Simulation summary

At the r2SCAN ΔSCF on r2SCAN+rVV10 geometries level, a surface Mo atom (bonded to 2 O and 10 Mo, and to F of the adsorbate; 1.1 Å below the adsorbate-free surface's top heavy atom; one of 3 alike) beside reacted SF6 (split into F3S (on O) and 3 × F (on Mo)) on 0.5 ML O(3-fold hollow)/Mo(110)-(2×1) (adsorbed at a surface density of 0.89 × 10¹⁴ per cm²) (remark: its lab check passed, but had no case like this; other products may be lower) shows a core-level Mo 3d5/2 binding energy (from the Fermi level, calibrated to one measured line) of 228.46 eV, a core-level Mo 3d5/2 binding-energy shift (relative to the substrate's own line) of 0.57 eV, an initial-state part of the Mo 3d5/2 shift (relative to the substrate's own line) of 0.66 eV and a final-state (screening) part of the Mo 3d5/2 shift (relative to the substrate's own line) of -0.09 eV.